Calculated properties

HfO2 (Pca21), Ti on Hf's site, charge +2, spin 1, about C1 symmetry, nucleus: Hf with 7 O at 2.09 to 2.21 Å, 2.17 Å from the atom with the most spin
functional: DD-PBE0 on HSE06 geometries
remark: a lower, rearranged state exists; the electron may be partly the host's own
atomic spin population (Voronoi partitioning): -0.011 electrons

ordered Hf0.5Zr0.5O2 (#7), Ta_Hf–Sc_Hf pair, polar orthorhombic phase, Hf and Zr in alternate (001) planes, charge -1, spin 1/2, about C1 symmetry, nucleus: Hf with 7 O at 2.04 to 2.27 Å, 3.79 Å from the atom with the most spin
functional: DD-PBE0 on HSE06 geometries
atomic spin population (Voronoi partitioning): 0.005 electrons